Relaxed structures from a DFT study of Mn substituting for Ru at the coincidence interface of RuAl(110) with Si-terminated 3C-SiC(111)

They can include metastable forms and reference structures, such as a clean host or a free molecule. Learned potentials proposed many of the starting structures, and made any amorphous part.

A periodic cell (Al78C80MnRu77Si80, net moment 3.8 μB), relaxed in r2SCAN with the first 66 atoms held:
316
Lattice="-8.9482 8.4365 0 -5.9655 -12.6547 0 -0.5415 -0.1772 22.9711" pbc="T T T"
Si -8.289 -10.577 20.204
Si -5.266 -9.76 20.234
Si -10.53 -8.459 20.198
Si -4.512 -6.818 20.2
Si -12.781 -6.377 20.186
Si -9.772 -5.571 20.23
Si -6.78 -4.674 20.187
Si -14.988 -4.277 20.176
Si -3.815 -3.89 20.176
Si -11.979 -3.455 20.225
Si -9.026 -2.583 20.207
Si -6.049 -1.75 20.206
Si -3.044 -0.958 20.249
Si -11.249 -0.465 20.199
Si -8.294 0.38 20.213
Si -5.274 1.254 20.211
Si -10.504 2.497 20.154
Si -7.533 3.328 20.23
Si -9.776 5.386 20.202
Si -7.515 -7.658 20.253
C -7.003 -9.369 20.807
C -9.242 -7.257 20.842
C -3.278 -5.556 20.793
C -11.516 -5.171 20.834
C -8.513 -4.281 20.769
C -5.529 -3.414 20.829
C -2.553 -2.675 20.818
C -10.742 -2.168 20.755
C -12.961 -0.067 20.777
C -10.011 0.809 20.804
C -7.011 1.589 20.839
C -9.258 3.713 20.79
C -6.299 4.602 20.774
C -8.579 6.693 20.828
C -6.235 -6.356 20.936
C -13.73 -3.068 20.883
C -7.768 -1.312 20.882
C -4.812 -0.457 20.858
C -1.851 0.372 20.894
C -4.04 2.533 20.858
Ru -6.372 -0.106 22.499
Ru -6.388 -4.475 22.636
Ru -15.377 -4.432 22.608
Ru -3.488 -0.151 22.619
Ru -9.481 -8.559 22.699
Ru -6.478 -8.618 22.744
Ru -3.326 -4.41 22.695
Ru -9.369 -4.341 22.678
Ru -9.439 -0.077 22.74
Al -11.008 1.851 22.734
Al -10.937 -6.439 22.801
Ru -12.351 -4.352 22.76
Al -4.968 -2.362 22.795
Al -2.024 -2.256 22.817
Al -10.909 -2.214 22.808
Al -7.884 -2.237 22.832
Al -7.847 1.945 22.787
Ru -6.439 4.141 22.818
Al -7.944 6.161 22.79
Al -7.885 -10.7 22.891
Al -7.975 -6.51 22.857
Al -4.991 -6.472 22.894
Al -13.923 -2.303 22.874
Ru -12.575 -0.149 22.872
Al -4.851 2.02 22.853
Ru -9.382 3.953 22.886
Al -7.37 -4.182 1.83
Al -4.39 -4.203 1.834
Ru -5.881 -2.082 1.836
Ru -8.9 2.18 1.819
Ru -8.884 6.322 1.831
Ru -5.905 -10.546 1.91
Al -10.321 -8.411 1.905
Al -7.414 -8.408 1.862
Ru -11.859 -6.302 1.891
Ru -8.898 -6.269 1.887
Ru -5.916 -6.302 1.927
Al -13.359 -4.201 1.899
Al -10.403 -4.168 1.91
Ru -11.872 -2.056 1.886
Ru -8.869 -2.084 1.858
Ru -2.935 -2.062 1.857
Al -10.331 0.021 1.906
Al -7.374 0.029 1.859
Al -4.422 0.02 1.851
Al -1.396 0.001 1.887
Ru -11.867 2.102 1.903
Ru -5.878 2.127 1.853
Ru -2.894 2.098 1.905
Al -4.477 -8.42 1.986
Al -7.351 4.247 1.987
Al -10.454 4.254 1.952
Al -7.371 -10.541 4.037
Ru -8.863 -8.423 3.986
Ru -5.925 -8.423 4.021
Al -10.375 -6.303 3.999
Al -7.392 -6.297 4.001
Al -4.411 -6.312 4.035
Ru -14.844 -4.21 3.996
Ru -11.878 -4.19 3.997
Ru -8.876 -4.182 3.969
Ru -5.89 -4.185 3.96
Ru -2.949 -4.197 4
Al -13.359 -2.083 4.033
Al -10.38 -2.075 3.993
Al -7.386 -2.075 3.981
Al -4.401 -2.077 3.993
Al -1.439 -2.093 3.976
Ru -11.862 0.034 4.018
Ru -8.876 0.039 3.975
Ru -5.899 0.023 3.959
Ru -2.909 0.014 3.982
Al -10.369 2.137 4.01
Al -7.413 2.138 3.976
Al -4.404 2.124 4.001
Ru -8.902 4.24 3.998
Ru -5.88 4.23 3.993
Al -7.399 6.339 3.986
Al -10.369 -8.419 6.073
Al -7.382 -8.432 6.11
Al -4.415 -8.407 6.115
Ru -11.876 -6.302 6.085
Ru -8.855 -6.301 6.077
Ru -5.908 -6.306 6.143
Al -13.362 -4.194 6.113
Al -10.381 -4.192 6.065
Al -7.391 -4.184 6.058
Al -4.41 -4.2 6.111
Ru -11.864 -2.071 6.145
Ru -8.902 -2.076 6.092
Ru -5.889 -2.096 6.09
Ru -2.906 -2.095 6.137
Al -10.375 0.038 6.102
Al -7.394 0.025 6.074
Al -4.398 0.012 6.068
Al -1.425 0.018 6.114
Ru -11.864 2.148 6.145
Ru -8.892 2.149 6.137
Ru -5.919 2.127 6.08
Ru -2.913 2.107 6.109
Al -10.39 4.237 6.11
Al -7.4 4.244 6.071
Ru -8.915 6.342 6.097
Ru -5.885 -10.531 6.166
Al -10.316 -6.318 8.085
Ru -8.9 -4.193 8.143
Al -7.402 -2.086 8.127
Ru -5.865 -0.003 8.147
Al -4.442 2.122 8.121
Al -7.456 6.364 8.136
Al -7.394 -10.541 8.223
Ru -8.886 -8.428 8.163
Ru -14.852 -4.232 8.247
Ru -11.847 -4.245 8.242
Ru -5.933 -4.243 8.197
Al -4.396 -2.131 8.22
Al -10.389 -2.046 8.245
Ru -2.925 -0.037 8.248
Ru -11.88 0.087 8.245
Ru -8.88 0.051 8.195
Al -7.368 2.128 8.227
Ru -8.875 4.259 8.229
Ru -5.928 4.297 8.2
Ru -5.902 -8.37 8.251
Al -7.433 -6.32 8.271
Al -4.416 -6.291 8.285
Ru -2.902 -4.188 8.272
Al -13.326 -2.062 8.282
Al -1.423 -2.098 8.296
Al -10.368 2.144 8.305
Al -10.367 -8.487 10.12
Al -7.456 -8.474 10.186
Mn -11.815 -6.237 10.204
Al -7.51 -4.2 10.18
Al -4.501 -4.197 10.155
Al -13.332 -4.006 10.203
Al -10.271 -4.02 10.225
Al -7.274 0.048 10.179
Al -10.401 0.071 10.228
Al -10.268 4.181 10.22
Al -7.403 4.171 10.187
Al -4.431 -8.428 10.28
Ru -5.961 -2.111 10.257
Ru -8.808 -2.028 10.304
Al -4.439 -0.109 10.277
Al -1.449 0.021 10.257
Ru -5.757 2.087 10.33
Ru -2.953 2.074 10.318
Ru -5.919 -10.503 10.377
Ru -9.144 -6.293 10.369
Ru -11.813 -2.04 10.463
Ru -8.798 2.055 10.534
Ru -11.988 2.21 10.645
Ru -6.117 -6.293 10.837
Ru -8.623 6.521 10.845
Ru -2.823 -2.301 10.864
Si -10.403 2.398 12.531
Si -8.298 -10.542 12.597
Si -5.36 -9.771 12.593
Si -4.506 -6.831 12.61
Si -12.784 -6.373 12.63
Si -9.751 -5.513 12.584
Si -15.001 -4.173 12.638
Si -12 -3.294 12.622
Si -9.038 -2.538 12.629
Si -6.069 -1.654 12.575
Si -11.322 -0.59 12.638
Si -5.356 1.329 12.616
Si -7.61 3.244 12.608
Si -10.546 -8.494 12.666
Si -7.583 -7.586 12.666
Si -6.791 -4.63 12.679
Si -3.851 -3.784 12.651
Si -3.113 -0.769 12.701
Si -8.34 0.477 12.652
Si -9.816 5.425 12.665
C -3.277 -5.509 13.135
C -6.279 -6.352 13.207
C -11.524 -5.072 13.191
C -2.591 -2.519 13.215
C -6.339 4.582 13.235
C -8.562 6.73 13.203
C -7.071 -9.282 13.292
C -9.305 -7.205 13.303
C -8.529 -4.242 13.289
C -5.556 -3.371 13.285
C -13.745 -2.985 13.326
C -7.791 -1.249 13.271
C -4.839 -0.386 13.284
C -13.042 -0.077 13.28
C -1.819 0.425 13.297
C -10.082 0.736 13.311
C -4.063 2.509 13.341
C -9.316 3.756 13.295
C -10.729 -2.176 13.411
C -7.064 1.649 13.381
Si -3.298 -5.54 15.106
Si -11.521 -5.092 15.127
Si -6.312 4.593 15.148
Si -7.06 -9.3 15.177
Si -9.288 -7.207 15.188
Si -6.286 -6.37 15.157
Si -8.534 -4.247 15.171
Si -5.56 -3.393 15.166
Si -13.758 -2.985 15.188
Si -2.597 -2.548 15.162
Si -10.76 -2.157 15.235
Si -7.795 -1.277 15.167
Si -4.826 -0.418 15.172
Si -13.024 -0.058 15.165
Si -1.828 0.408 15.184
Si -10.045 0.775 15.179
Si -7.054 1.656 15.216
Si -4.06 2.507 15.205
Si -9.301 3.751 15.165
Si -8.549 6.708 15.154
C -5.036 -5.106 15.736
C -11.041 4.185 15.747
C -6.547 -10.995 15.805
C -8.778 -8.887 15.833
C -5.799 -8.054 15.796
C -11.034 -6.785 15.771
C -8.02 -5.948 15.782
C -13.265 -4.695 15.768
C -10.269 -3.862 15.819
C -7.285 -2.983 15.793
C -4.313 -2.126 15.781
C -12.509 -1.737 15.82
C -1.334 -1.307 15.771
C -9.516 -0.89 15.832
C -6.545 -0.033 15.831
C -3.557 0.808 15.822
C -11.78 1.219 15.77
C -8.804 2.062 15.801
C -5.802 2.922 15.816
C -8.048 5.017 15.769
Si -6.545 -10.998 17.69
Si -8.777 -8.886 17.713
Si -5.791 -8.064 17.7
Si -11.029 -6.793 17.674
Si -8.023 -5.957 17.689
Si -5.042 -5.116 17.652
Si -13.259 -4.691 17.671
Si -10.269 -3.856 17.706
Si -7.285 -2.991 17.682
Si -4.31 -2.148 17.683
Si -12.502 -1.736 17.7
Si -1.331 -1.32 17.686
Si -9.519 -0.886 17.698
Si -6.543 -0.032 17.708
Si -3.559 0.805 17.706
Si -11.768 1.211 17.666
Si -8.784 2.057 17.683
Si -5.796 2.924 17.693
Si -11.032 4.17 17.658
Si -8.042 5.004 17.676
C -8.276 -10.593 18.325
C -5.284 -9.767 18.323
C -10.515 -8.471 18.302
C -7.51 -7.632 18.341
C -4.548 -6.796 18.301
C -12.774 -6.379 18.292
C -9.767 -5.552 18.32
C -6.768 -4.694 18.288
C -15.004 -4.265 18.293
C -3.813 -3.846 18.275
C -12.015 -3.442 18.314
C -9.007 -2.582 18.314
C -6.036 -1.73 18.32
C -3.064 -0.897 18.337
C -11.252 -0.47 18.293
C -8.275 0.371 18.323
C -5.285 1.233 18.326
C -10.523 2.476 18.271
C -7.532 3.31 18.311
C -9.778 5.422 18.288

A periodic cell (Al78C80MnRu77Si80, net moment 3.6 μB), relaxed in r2SCAN with the first 66 atoms held:
316
Lattice="-8.9482 8.4365 0 -5.9655 -12.6547 0 -0.5415 -0.1772 22.9711" pbc="T T T"
Si -8.289 -10.577 20.204
Si -5.266 -9.76 20.234
Si -10.53 -8.459 20.198
Si -4.512 -6.818 20.2
Si -12.781 -6.377 20.186
Si -9.772 -5.571 20.23
Si -6.78 -4.674 20.187
Si -14.988 -4.277 20.176
Si -3.815 -3.89 20.176
Si -11.979 -3.455 20.225
Si -9.026 -2.583 20.207
Si -6.049 -1.75 20.206
Si -3.044 -0.958 20.249
Si -11.249 -0.465 20.199
Si -8.294 0.38 20.213
Si -5.274 1.254 20.211
Si -10.504 2.497 20.154
Si -7.533 3.328 20.23
Si -9.776 5.386 20.202
Si -7.515 -7.658 20.253
C -7.003 -9.369 20.807
C -9.242 -7.257 20.842
C -3.278 -5.556 20.793
C -11.516 -5.171 20.834
C -8.513 -4.281 20.769
C -5.529 -3.414 20.829
C -2.553 -2.675 20.818
C -10.742 -2.168 20.755
C -12.961 -0.067 20.777
C -10.011 0.809 20.804
C -7.011 1.589 20.839
C -9.258 3.713 20.79
C -6.299 4.602 20.774
C -8.579 6.693 20.828
C -6.235 -6.356 20.936
C -13.73 -3.068 20.883
C -7.768 -1.312 20.882
C -4.812 -0.457 20.858
C -1.851 0.372 20.894
C -4.04 2.533 20.858
Ru -6.372 -0.106 22.499
Ru -6.388 -4.475 22.636
Ru -15.377 -4.432 22.608
Ru -3.488 -0.151 22.619
Ru -9.481 -8.559 22.699
Ru -6.478 -8.618 22.744
Ru -3.326 -4.41 22.695
Ru -9.369 -4.341 22.678
Ru -9.439 -0.077 22.74
Al -11.008 1.851 22.734
Al -10.937 -6.439 22.801
Ru -12.351 -4.352 22.76
Al -4.968 -2.362 22.795
Al -2.024 -2.256 22.817
Al -10.909 -2.214 22.808
Al -7.884 -2.237 22.832
Al -7.847 1.945 22.787
Ru -6.439 4.141 22.818
Al -7.944 6.161 22.79
Al -7.885 -10.7 22.891
Al -7.975 -6.51 22.857
Al -4.991 -6.472 22.894
Al -13.923 -2.303 22.874
Ru -12.575 -0.149 22.872
Al -4.851 2.02 22.853
Ru -9.382 3.953 22.886
Al -7.37 -4.182 1.83
Al -4.386 -4.201 1.833
Ru -5.879 -2.083 1.834
Ru -8.9 2.184 1.819
Ru -8.884 6.323 1.836
Ru -5.904 -10.544 1.907
Al -10.319 -8.409 1.905
Al -7.414 -8.407 1.863
Ru -11.859 -6.302 1.897
Ru -8.897 -6.268 1.887
Ru -5.915 -6.3 1.929
Al -13.359 -4.201 1.9
Al -10.402 -4.168 1.91
Ru -11.871 -2.055 1.887
Ru -8.867 -2.083 1.854
Ru -2.931 -2.06 1.86
Al -10.329 0.023 1.907
Al -7.374 0.031 1.861
Al -4.421 0.023 1.852
Al -1.396 0.003 1.887
Ru -11.864 2.107 1.904
Ru -5.877 2.131 1.854
Ru -2.894 2.101 1.907
Al -4.473 -8.417 1.986
Al -10.451 4.257 1.954
Al -7.351 4.25 1.989
Al -7.367 -10.536 4.031
Ru -8.863 -8.42 3.99
Ru -5.921 -8.418 4.019
Al -10.372 -6.301 4.008
Al -7.397 -6.295 4.011
Al -4.402 -6.309 4.035
Ru -14.846 -4.21 3.995
Ru -11.877 -4.195 3.997
Ru -8.875 -4.186 3.966
Ru -5.883 -4.184 3.955
Ru -2.942 -4.193 4.002
Al -13.366 -2.081 4.021
Al -10.373 -2.074 3.985
Al -7.384 -2.075 3.974
Al -4.389 -2.075 3.994
Al -1.428 -2.091 4
Ru -11.857 0.035 4.021
Ru -8.874 0.045 3.978
Ru -5.897 0.026 3.962
Ru -2.906 0.018 3.987
Al -10.367 2.141 4.016
Al -7.41 2.141 3.976
Al -4.403 2.128 4.003
Ru -8.9 4.243 4.003
Ru -5.878 4.238 3.995
Al -7.403 6.341 3.997
Al -7.386 -4.185 6.041
Al -10.368 -8.416 6.077
Al -7.375 -8.419 6.112
Al -4.415 -8.398 6.117
Ru -11.881 -6.296 6.103
Ru -8.868 -6.303 6.098
Ru -5.9 -6.303 6.136
Al -13.373 -4.19 6.104
Al -10.369 -4.187 6.056
Al -4.399 -4.196 6.108
Ru -11.876 -2.062 6.112
Ru -8.892 -2.073 6.081
Ru -5.876 -2.087 6.076
Al -10.359 0.042 6.116
Al -7.402 0.027 6.084
Al -4.393 0.019 6.07
Al -1.416 0.016 6.116
Ru -8.885 2.149 6.145
Ru -5.922 2.131 6.08
Ru -2.898 2.113 6.105
Al -10.383 4.242 6.118
Al -7.397 4.244 6.068
Ru -8.891 6.343 6.143
Ru -5.887 -10.523 6.164
Ru -2.897 -2.089 6.156
Ru -11.858 2.15 6.153
Al -7.376 -2.083 8.081
Ru -5.871 0.011 8.147
Al -4.431 2.13 8.095
Al -7.388 -10.543 8.244
Ru -8.872 -8.427 8.165
Al -10.348 -6.304 8.155
Ru -14.849 -4.219 8.244
Ru -11.845 -4.186 8.162
Ru -8.881 -4.165 8.161
Ru -5.932 -4.236 8.173
Al -10.417 -2.056 8.151
Al -4.412 -2.124 8.238
Ru -2.927 -0.026 8.243
Ru -11.872 0.097 8.244
Al -7.37 2.134 8.245
Ru -8.86 4.267 8.235
Ru -5.924 4.264 8.155
Ru -5.891 -8.379 8.254
Al -7.411 -6.329 8.258
Al -4.416 -6.286 8.291
Ru -2.902 -4.181 8.277
Al -13.309 -2.061 8.277
Al -1.414 -2.087 8.341
Ru -8.874 -0.002 8.28
Al -10.343 2.16 8.306
Al -7.398 6.38 8.279
Al -10.389 -8.379 10.105
Al -7.43 -8.509 10.194
Al -7.454 -4.253 10.164
Al -10.349 -4.163 10.168
Al -4.541 -4.176 10.152
Al -13.239 -4.105 10.18
Al -7.217 0.122 10.216
Al -10.247 4.225 10.225
Al -7.349 4.264 10.206
Al -4.411 -8.433 10.284
Ru -11.83 -6.3 10.349
Ru -6.07 -2.108 10.257
Mn -8.845 -1.983 10.293
Al -4.446 -0.137 10.268
Al -1.478 0.056 10.255
Al -10.467 0.201 10.254
Ru -5.688 2.123 10.331
Ru -2.995 2.105 10.332
Ru -5.851 -10.536 10.364
Ru -9.009 -6.29 10.378
Ru -11.693 -2.046 10.447
Ru -8.756 2.089 10.544
Ru -11.972 2.27 10.665
Ru -6.059 -6.324 10.813
Ru -2.912 -2.291 10.842
Ru -8.822 6.542 10.779
Si -10.409 2.409 12.54
Si -8.303 -10.54 12.599
Si -5.366 -9.77 12.586
Si -7.591 -7.583 12.646
Si -4.508 -6.833 12.613
Si -12.74 -6.392 12.559
Si -9.75 -5.518 12.574
Si -15.009 -4.198 12.619
Si -11.987 -3.299 12.614
Si -6.087 -1.667 12.573
Si -11.309 -0.588 12.648
Si -5.358 1.326 12.627
Si -7.622 3.245 12.617
Si -10.581 -8.512 12.665
Si -6.784 -4.622 12.663
Si -3.858 -3.783 12.651
Si -9.05 -2.553 12.68
Si -3.129 -0.779 12.7
Si -8.337 0.496 12.665
Si -9.812 5.434 12.669
C -3.285 -5.508 13.137
C -6.288 -6.351 13.198
C -11.509 -5.067 13.191
C -2.591 -2.522 13.212
C -8.526 6.718 13.175
C -7.073 -9.279 13.284
C -9.323 -7.218 13.278
C -8.522 -4.253 13.289
C -5.556 -3.373 13.298
C -13.747 -2.991 13.298
C -7.808 -1.248 13.271
C -4.853 -0.393 13.285
C -13.037 -0.081 13.273
C -1.826 0.419 13.284
C -10.082 0.746 13.318
C -4.065 2.504 13.349
C -9.325 3.761 13.304
C -6.355 4.569 13.255
C -10.738 -2.174 13.427
C -7.061 1.652 13.393
Si -3.303 -5.54 15.108
Si -11.519 -5.096 15.123
Si -8.542 6.703 15.134
Si -7.062 -9.301 15.17
Si -9.296 -7.214 15.176
Si -6.288 -6.371 15.15
Si -8.534 -4.252 15.174
Si -5.56 -3.397 15.17
Si -13.761 -2.99 15.171
Si -2.6 -2.55 15.161
Si -10.765 -2.158 15.248
Si -7.803 -1.277 15.17
Si -4.832 -0.422 15.172
Si -13.024 -0.061 15.161
Si -1.831 0.405 15.174
Si -10.048 0.778 15.185
Si -7.054 1.656 15.225
Si -4.063 2.504 15.211
Si -9.306 3.752 15.171
Si -6.322 4.588 15.152
C -5.039 -5.11 15.739
C -6.548 -10.998 15.794
C -8.779 -8.889 15.829
C -5.8 -8.056 15.79
C -11.037 -6.789 15.767
C -8.024 -5.955 15.775
C -13.265 -4.696 15.76
C -10.268 -3.865 15.822
C -7.288 -2.983 15.793
C -4.315 -2.128 15.784
C -12.516 -1.74 15.818
C -1.331 -1.31 15.759
C -9.52 -0.889 15.838
C -6.55 -0.036 15.834
C -3.559 0.803 15.821
C -11.784 1.218 15.771
C -8.806 2.063 15.805
C -5.803 2.92 15.824
C -11.047 4.183 15.751
C -8.054 5.016 15.774
Si -6.546 -11 17.683
Si -8.778 -8.887 17.711
Si -5.792 -8.066 17.697
Si -11.03 -6.794 17.672
Si -8.025 -5.96 17.686
Si -5.044 -5.118 17.653
Si -13.26 -4.692 17.665
Si -10.27 -3.857 17.708
Si -7.287 -2.991 17.682
Si -4.311 -2.149 17.684
Si -12.507 -1.738 17.699
Si -1.33 -1.321 17.679
Si -9.521 -0.885 17.701
Si -6.545 -0.034 17.71
Si -3.559 0.803 17.705
Si -11.771 1.21 17.667
Si -8.785 2.058 17.686
Si -5.797 2.923 17.697
Si -11.035 4.17 17.66
Si -8.045 5.005 17.677
C -8.276 -10.594 18.322
C -5.287 -9.768 18.321
C -10.515 -8.472 18.303
C -7.51 -7.633 18.34
C -4.55 -6.798 18.302
C -12.774 -6.379 18.291
C -9.767 -5.553 18.319
C -6.771 -4.696 18.286
C -15.005 -4.266 18.289
C -3.816 -3.847 18.276
C -12.016 -3.444 18.313
C -9.008 -2.583 18.315
C -6.037 -1.731 18.321
C -3.063 -0.899 18.336
C -11.256 -0.471 18.293
C -8.276 0.371 18.325
C -5.285 1.231 18.327
C -10.525 2.476 18.272
C -7.533 3.311 18.313
C -9.78 5.422 18.288
